## Al$_8$Cu$_6$PbCaO$_{24}$(1 0 0) slab (Pm$\bar{3}$)
r2SCAN results
remark: may be polar
specific surface energy: 1.20 J m⁻²

## GdHf$_{16}$VC$_9$N$_{36}$ (Cm)
HSE06 results
theoretical bandgap: 2.81 eV